hydrogenated amorphous silicon carbide (SiC:H) with 42% H (modelled as Si40C44H60), reaction Si-Si + NH3 → Si-NH2 + H-Si of one molecule with one Si-Si bond, at one 2.31 Å bond picked as typical, with the attacked Si bonded to 1 H, 2 C and 1 Si, and the leaving Si to 2 C and 2 Si at angles of 103°, 113° and 114° to the bond, in the product; r²SCAN+rVV10 (remark: the glass is a bond-switching model); d(Si_attacked–Si_leaving) 3.41 Å; r(Si_attacked–N_molecule) 1.70 Å; d(N_molecule–H_transferred) 2.72 Å; separation between the departing silicon and the hydrogen being transferred 1.46 Å
hydrogenated amorphous silicon (a-Si:H) containing 10% hydrogen (H12Si108 supercell), reaction Si-Si + NH3 → Si-NH2 + H-Si of one molecule with one Si-Si bond, at one 2.36 Å bond picked as typical, with the attacked Si bonded to 4 Si, and the leaving Si to 4 Si at angles of 88°, 102° and 111° to the bond, with the molecule beside it, before it reacts; r²SCAN+rVV10 (remark: a learned potential made the glass; other bonds change too); d(Si_attacked–Si_leaving) 2.37 Å; r(Si_attacked–N_molecule) 3.07 Å; d(N_molecule–H_transferred) 1.03 Å; separation between the departing silicon and the hydrogen being transferred 4.36 Å